Calculated properties

r²SCAN run on Ge (germanium) (No. 227), Ge-site N impurity at the 30-degree Shockley partial dislocation, Burgers vector 1/6⟨112⟩, line along ⟨110⟩, glide plane (111), core structure: glide set, with its core atoms paired along the line, one defect per 16.1 Å of line finished: d_NN(N), bulk, q = -1 = 1.94 Å, Löwdin partial charge of N in the bulk for the -1 charge state = -0.76 e
r²SCAN run on GaAs (gallium monoarsenide) (No. 216), N on As's site at the Ga core of the perfect 60° dislocation, Burgers vector 1/2⟨110⟩, line along ⟨110⟩, glide plane (111), core structure: glide set, with a 5/7 ring and a single period, one defect per 16.0 Å of line finished: d_NN(N), bulk, q = 0 = 2.07 Å, Löwdin partial charge of N in the bulk for the 0 charge state = -0.71 e, bulk defect relaxation volume (q = 0) = -29.3 Å³